First-principles data

bare 2×2-reconstructed Si(111) containing adatoms and rest atoms, following iodine adsorption to 3.9 × 10¹⁴ cm⁻², reaction HI(g) → I(surface) + 1/2 H2(g), periodic surface cell, 1.53 nm² in area | RPBE//r²SCAN+rVV10 (remark: r2SCAN+rVV10 missed its lab check on metals; a rebuilt layer, which a real surface needn't reach) | mean differential reaction energy over the range from zero to this coverage -1.55 eV
interstitial H in amorphous In-Sn oxide (In:Sn = 9:1), mean over sites, Fermi level at the conduction band minimum, against ½H2 | HSE06 (remark: a learned potential made the glass; not checked against measurements) | formation energy in charge state +1 -1.27 eV | defect formation energy ΔE<sub>f</sub>(q = -1) with q = -1 limited to hydride geometries 1.76 eV